First-principles data

| Formula | Space group | Method | Remark | Mixing energy relative to CsAuO and CsAgO in the I4/mmm structure [meV atom⁻¹] |
|---|---|---|---|---|
| Cs<sub>2</sub>AgAuO<sub>2</sub> | Fmmm, no. 69 | GGA-PBE | doubtful: it includes the strain energy of another functional's geometry | -7.726 |